Computed values

K2LiInF6 in Fm-3m, (210) surface
functional: DFT (r2SCAN)
surface energy: 0.50 J/m2

Fe7InN2 in Fm-3m, (311) surface
functional: DFT (r2SCAN)
surface energy: 1.63 J/m2

(010)-oriented Au₂BaSe₄Si surface in C222₁, #20
functional: r²SCAN+rVV10
surface energy: 0.49 J/m2

Ag2CdGeO4 in I-4, (301) surface
functional: DFT (r2SCAN)
surface energy: 0.66 J/m2

(112)-oriented LaRuSi₃ surface in I4mm, #107
functional: DFT (r2SCAN)
surface energy: 1.37 J/m2

(001)-oriented HgLiO₄V surface in P4̄2₁m, #113
functional: r²SCAN+rVV10
surface energy: 0.32 J/m2

(100)-oriented GeO₅Pb₃ surface in P2₁, #4
functional: r²SCAN+rVV10
surface energy: 0.58 J/m2

La4CoNi in Pmc21, (110) surface, no spin
functional: DFT (r2SCAN)
surface energy: 0.81 J/m2

(201̄)-oriented Fe₅Pd₇ surface in C2/m, #12
functional: DFT (r2SCAN)
surface energy: 1.71 J/m2

(211)-oriented MgSi₂ surface in P4₃32, #212
functional: DFT (r2SCAN)
remark: perhaps lowered by a distortion
surface energy: 0.41 J/m2

(010)-oriented B₄Cs₂O₉Si surface in C2, #5
functional: DFT (r2SCAN)
remark: may be polar
surface energy: 0.79 J/m2

Na2MgSnTe4 in I-42m, (100) surface
functional: r²SCAN+rVV10
surface energy: 0.26 J/m2